{"compound": "Mg3Nb2O8", "space_group": "R-3m", "method": "r2SCAN meta-GGA", "crystallographic density Dx [g/cc]": 4.13, "decomposition energy (negative if stable) [meV per atom]": 79, "cohesive energy [eV per atom]": 6.05}
{"compound": "Cs2PdAuBr6", "space_group": "I4/mmm", "method": "r²SCAN+rVV10", "E_f [eV per atom]": -1.06}
{"compound": "Al2O7SiSr2", "space_group": "P21", "method": "r²SCAN+U ΔSCF, scaled to measurement", "estimated E_abs (Ce³⁺, lowest 4f→5d) [eV]": 3.68}
{"compound": "spinel GeMg2O4", "method": "r²SCAN+U", "shear modulus G [GPa]": 109, "modulus of elasticity [GPa]": 272, "expt.": "shear modulus 110 GPa (spinel, single crystal, 298 K)"}
{"compound": "InScTe3", "space_group": "R3m", "method": "HSE06 hybrid DFT", "theoretical lowest direct bandgap [eV]": 1.41}
{"compound": "NaPrSe2", "space_group": "R-3m", "system": "copper in an interstitial position", "method": "r²SCAN+rVV10", "remark": "in a cell of 12 atoms, may include the filling of a band", "Cu binding energy (one added atom) [eV]": -1.73}
{"compound": "half-Heusler CoSbTi (210)", "space_group": "F-43m", "system": "without spin polarization", "method": "r2SCAN meta-GGA", "specific surface energy [J m⁻²]": 2.13}
{"compound": "GeHgK2Te4", "space_group": "I-42m", "method": "r²SCAN+rVV10", "crystallographic density Dx [g/cc]": 5.47, "decomposition energy (negative if stable) [meV per atom]": -25, "cohesive energy [eV per atom]": 2.72}
{"compound": "LaNb3O9", "space_group": "Cmcm", "method": "r2SCAN meta-GGA", "bulk modulus B [GPa]": 139}
{"compound": "Zn5SeS4", "space_group": "I-4m2", "method": "the study of doping limits (r²SCAN, against HSE06's band edges)", "n-type doping limit (E_CBM − EF) [eV]": 0.11, "p-type pinning energy relative to the VBM [eV]": -0.33}
{"compound": "HfO32Zr15", "space_group": "P1", "method": "r2SCAN meta-GGA", "shear modulus G [GPa]": 92, "modulus of elasticity [GPa]": 238}
{"compound": "CaGe4Ni6", "space_group": "P-6m2", "method": "r2SCAN meta-GGA", "crystallographic density Dx [g/cc]": 7.64, "decomposition energy (negative if stable) [meV per atom]": 2, "cohesive energy [eV per atom]": 4.52, "DOS at the Fermi level [per eV per atom]": 0.43}
{"compound": "Gd2O12W3", "space_group": "Pbcn", "system": "neutral oxygen vacancy, μ_O at the O-rich limit", "method": "r2SCAN meta-GGA", "defect formation enthalpy ΔHf [eV]": 5.44}
{"compound": "Hg3Cd8ZnS12", "space_group": "P1", "method": "HSEsol", "E_f [eV per atom]": -0.65}
{"compound": "F6K2Nb", "space_group": "P-3m1", "method": "r²SCAN+rVV10", "volume per atom [A^3/atom]": 14.8}
{"compound": "MoO4Tl2", "space_group": "C2", "method": "r²SCAN+rVV10", "net magnetic moment μ [Bohr magnetons per atom]": 0.00}